Computed values

## bare TiN(100), reaction [C2H5O]* + MoO2Cl2 → Cl* + [C2H5O]MoO2Cl at a full inhibitor layer of ethanol (bound by EtOH → C2H5O* + ½ H2; 6.7 per nm²), 1.78 nm² cell, gas at 10 Pa
transition-state theory on rev-vdW-DF2//r2SCAN+rVV10 results
remark: not checked against measurements; its electronic state is in doubt; the adsorbed precursor is ionized, so this holds only at about one per cell; with estimated vibrations
Arrhenius activation energy of the reaction from the adsorbed state (400 °C): 1.75 eV
log10 of the rate constant of the reaction from the adsorbed state in s⁻¹ (400 °C): -2.6

## gas-phase reaction AsH2(OiPr) → AsH2 + OiPr
CCSD(T)//PBE0-D3(BJ) results
remark: not checked against measurements
bond dissociation enthalpy at 298 K: 283.6 kJ/mol

## amorphous In-Ga-Zn-O (In:Ga:Zn = 1:3:6), Zn atom (bonded to 5 O; 3.79 Å from the defect) at an O vacancy (charge 0; the missing O was bonded to 1 Ga and 2 Zn; nearest metals Zn at 1.6 Å, Ga at 1.6 Å, Zn at 2.2 Å, Zn at 2.6 Å and Ga at 3.3 Å)
DFT-r2SCAN results
remark: not checked against measurements; a learned potential made the glass; with the core hole its sign may differ
initial-state Zn 1s binding-energy shift (relative to its element's mean in the defect-free film): -0.30 eV
initial-state Zn 1s binding-energy shift (relative to the same atom without the defect): -0.02 eV

## methylated amorphous SiO$_2$ with 2.8 Si-CH$_3$/nm² and 1.4 OH/nm² (model of SiOCH), reaction O-H* + MoO2Cl2 → O-MoO2Cl* + HCl at a full inhibitor layer of butylphosphonic acid (bound by BuPO3H2 + OH* → PC4H10O3* + H2O; 0.7 per nm²), 10 Pa gas pressure, 1.45 nm² cell
transition-state theory on HSE06-D3(BJ)//r2SCAN+rVV10 results
remark: not checked against measurements; an unconfirmed saddle; one patch of a glass that a learned potential made; the separated products may be too high; the slab may have a lower form; with estimated vibrations
log10 of the net rate per site in s⁻¹, ignoring competing reactions (250 °C): -6.1
log10 of the net rate per site in s⁻¹, ignoring competing reactions (400 °C): -4.8
log10 of the net rate per site in s⁻¹, ignoring competing reactions (550 °C): -4.0

## CHOH_ad on the ruthenium (0001) facet already bearing Cp ligands at a surface density of 1.9 nm⁻², A = 1.59 nm²
rev-vdW-DF2 results
remark: this method missed its lab check on clean surfaces; an adsorbed state may be short-lived; the clean surface's cell may differ in width
change in adsorption energy from the clean surface (positive if weaker): 0.05 eV

## reaction MoSF$_2$(g) + e⁻ → MoF$_2$⁺(g) + S⁻(g) + e⁻
CCSD(T)//ωB97X-D3(BJ) results
remark: not checked against measurements; some of this molecule's thresholds have a large triples correction
thermochemical threshold energy at 0 K: 11.52 eV

## Si at the Σ3 (111)[1-10] symmetric tilt grain boundary in fcc Cu, one solute atom per 0.66 nm²
DFT-PBEsol results
remark: only its sign in r2SCAN was checked against measurements
Rice-Wang change in the work of separation per solute atom (negative if embrittling) (solute at its most stable site on either fracture surface): -0.38 eV

## Ga$_2$S$_3$ analogue of monolayer α-In$_2$Se$_3$, at -4% biaxial strain, in a form with sixfold metals and the middle anion moved towards a lower metal, on the polar form's lattice
DFT (LDA) results
remark: not checked against measurements
energy relative to the polar form: 45.36 meV per 5-atom cell